DFT results

[r²SCAN] monoclinic HfO2 [P21/c], Pd on Hf's site, charge 0: Bader atomic charge at a single Hf site (distance to defect centre: 3.8 Å) = 2.65 e